Compound	Symmetry	System	Theory	Remark	Result
cubic MgAl2O4 (100) with a cubic VN (100) overlayer	-	-	r²SCAN+rVV10	-	shortest distance across the interface 1.91 angstrom
orthorhombic BaCu2Se2 (001) with a cubic InAs (110) overlayer	-	-	r²SCAN+rVV10 with HSE06 band edges	-	barrier height for holes going from InAs to BaCu2Se2 0.333 eV; barrier height for electrons going from BaCu2Se2 to InAs -1.07 eV
P42/mnm TaO2(110) on Cmc21 Ag5SbS4(110)	-	-	r²SCAN+rVV10 with HSE06 band edges	this method failed a lab check: a barrier's change between two metals on one substrate	n-type barrier height 0.0833 eV; p-type barrier height 1.40 eV
Mo(110) on Si-ended Ti3SiC2(0001) (312 MAX structure)	-	-	r²SCAN+rVV10	-	ideal work of separation 4.85 J m-2; metal–substrate work of adhesion W_a (not exceeding 2σ_metal) 4.85 J m-2; contact angle 64.0 deg; interfacial spacing d 2.01 angstrom
cubic SrF2 (111) with a cubic Li2O (111) overlayer	-	-	r²SCAN+rVV10 with HSE06 band edges	-	barrier height for holes going from Li2O to SrF2 4.80 eV; barrier height for electrons going from SrF2 to Li2O 2.40 eV
orthorhombic RbO (001) with a cubic RbF (100) overlayer	-	-	r²SCAN+rVV10 with HSE06 band edges	-	barrier height for holes going from RbF to RbO -5.84 eV; barrier height for electrons going from RbO to RbF -1.60 eV
TiRu6Si5	Cmmm	(001) slab	r2SCAN meta-GGA	-	work function Φ 4.82 eV
Al3Tl on an amorphous SiO2 substrate	-	-	r²SCAN with HSE06 band edges	a learned potential made the glass; doubtful	p-type barrier height 5.40 eV
cubic KCl (100) with a tetragonal BaHCl (001) overlayer, coincidence cell 2	-	-	r²SCAN+rVV10 with HSE06 band edges	-	barrier height for holes going from BaHCl to KCl 1.41 eV; barrier height for electrons going from KCl to BaHCl -0.755 eV
bilayer with SnSe2 on top of WSeS	-	-	r²SCAN+rVV10 with HSE06 band edges	-	barrier height for electrons going from WSeS to SnSe2 -1.05 eV
Ca4Tl3Sn	P4/mmm	-	r2SCAN meta-GGA	-	formation energy from the elements -0.56 eV/atom
cubic BeSe (110) covered by cubic TaC (100), coincidence cell 2	-	-	r²SCAN+rVV10 with HSE06 band edges	this method failed a lab check: a barrier's change between two metals on one substrate	n-type barrier height 1.40 eV; p-type barrier height 1.93 eV
Pnma TiSi(001) on P21/c HfO2(10-1)	-	-	r²SCAN+rVV10	-	shortest distance across the interface 1.73 angstrom; interfacial dipole 0.697 eV
cubic ZrO2 (111) with a tetragonal MgF2 (100) overlayer	-	-	r²SCAN+rVV10	-	ideal work of separation 1.26 J m-2; shortest distance across the interface 1.99 angstrom; interfacial dipole 0.297 eV
cubic HfN (100) with a cubic ThGe (100) overlayer	-	-	r²SCAN+rVV10	-	ideal work of separation 1.70 J m-2; shortest distance across the interface 2.73 angstrom; contact potential difference Φ(ThGe) − Φ(HfN) 1.72 eV
rhombohedral CuCrO2 (1-102) with a cubic LiCl (100) overlayer	-	-	r²SCAN+rVV10	-	ideal work of separation 0.539 J m-2; shortest distance across the interface 1.93 angstrom; interfacial dipole -0.490 eV